Calculated properties

- ZrNi4P2 [P42/mnm]: DFT-LDA (remark: doubtful: it includes the strain energy of another functional's geometry) formation energy -0.9 eV per atom
- Pt1 S1 Se1 [P2/m]: PET-OMAD-S (machine-learned potential) (remark: doubtful: it includes the strain energy of another functional's geometry) formation energy -0.4 eV per atom
- Hf3PtS8 [P2/m]: r2SCAN+D3(BJ) formation energy -1.5 eV per atom
- Nb3Al8 [C2/m]: GGA-PBEsol formation energy -0.3 eV per atom
- Ba3 La2 O6 Sr1 [C2]: TM (remark: doubtful: it includes the strain energy of another functional's geometry) formation energy -2.8 eV per atom
- Ba5 In2 Zn1 [Pbam]: SOGGA (remark: doubtful: it includes the strain energy of another functional's geometry) formation energy -0.2 eV per atom
- ZrPt7Si2 [I4/mmm]: HSE (remark: doubtful: it includes the strain energy of another functional's geometry) formation energy -1.0 eV per atom
- TiV5 [Cmmm]: PET-OMat-S (machine-learned potential) formation energy 0.0 eV per atom